r²SCAN+rVV10 gives AlIn2RbCs2Se6 (I4/mcm, No. 140) a heat of formation of -1.19 eV per atom.

DFT-r2SCAN gives KZr3N4 (R-3m) a heat of formation of -1.63 eV per atom.

DFT-r2SCAN predicts that Co4Ca7Na5N12 (Pm, No. 6) has a heat of formation of -0.50 eV per atom.

DFT-HSE06 gives Mg6GeO8 (Fm-3m, No. 225) a heat of formation of -2.61 eV per atom.